| Formula | Space group | System | Theory | Result |
|---|---|---|---|---|
| SbGa3N2As2 | Cm | at 3 GPa | PBEsol | volume 17.5 Å³ per atom |
| ZrNi4Sb | F-43m | -1.2% biaxial strain in the (001) plane | PBEsol | density of states within about 0.2 eV of the Fermi level 0.639 states/eV per atom; spin polarisation near the Fermi level -31.21 %; largest spin moment on one atom 0.250 μB; energy relative to the unstrained cell 2.173 meV/atom; mean in-plane stress, positive in tension -2.199 GPa |
| CsScMgF6 | P312 | - | SevenNet-0 (machine-learned potential) | volume 19.1 Å³ per atom |
| Al6P4SbAs | C222 | - | rSCAN | hole mass (harmonic mean over directions) 0.316 m_e |